Calculated properties

crystal, case, functional, normal translational energy E_n of W at time 159.25 fs [eV], normal translational energy E_n of W at time 207.25 fs [eV], normal translational energy E_n of W at time 261.25 fs [eV]
"initially bare W(110), then modified (added O: 1.2 per nm²)", "recoil ejection of W from the surface, kick along the outward normal to the W atom, which has 10 W-W and 1 W-O bonds to the surface and lies 1.16 Å below the highest atom, 0.85 nm² cell at 0 K, one trajectory after a recoil of 11.45 eV", r2SCAN molecular dynamics, 1.24, 0.85, 0.69